{"compound": "LiV3I8 (lithium vanadium iodide)", "space_group": "R-3m", "method": "r2SCAN+U+rVV10", "net moment [μB/atom]": 0.67}
{"compound": "CuPuCl6", "space_group": "C2/m", "method": "r2SCAN+rVV10", "net moment [μB/atom]": 0.38}
{"compound": "K2CuP4O12", "space_group": "Cc", "method": "r2SCAN+U", "net moment [μB/atom]": 0.05}
{"compound": "La8Au2C (lanthanum gold carbide)", "space_group": "C2/m", "method": "DFT (r2SCAN)", "net moment [μB/atom]": 0.00}
{"compound": "Sr6Rh5O15 (strontium rhodium oxide)", "space_group": "R32", "method": "DFT (r2SCAN)", "net moment [μB/atom]": 0.00}
{"compound": "TlFe2Cl6", "space_group": "C2", "method": "r2SCAN+U+rVV10", "net moment [μB/atom]": 0.00}
{"compound": "MgRh2PdB (magnesium rhodium palladium boride)", "space_group": "P4/mmm", "method": "DFT (r2SCAN)", "net moment [μB/atom]": 0.13}
{"compound": "LiMnSc4S8 (lithium manganese scandium sulfide)", "space_group": "Cm", "method": "DFT (r2SCAN)", "net moment [μB/atom]": 0.29}
{"compound": "CaFe2(PO4)2", "space_group": "C2/c", "method": "r2SCAN+U", "net moment [μB/atom]": 0.31}
{"compound": "Nb-Mn-Fe compound Nb2Mn3Fe", "space_group": "P63/mmc", "method": "DFT (r2SCAN)", "net moment [μB/atom]": 0.00}
{"compound": "K2SrOsO5 (potassium strontium osmium oxide)", "space_group": "Immm", "method": "DFT (r2SCAN)", "net moment [μB/atom]": 0.00}
{"compound": "NaAg2CeCl6 (sodium silver cerium chloride)", "space_group": "P21/c", "method": "r2SCAN+U", "net moment [μB/atom]": 0.10}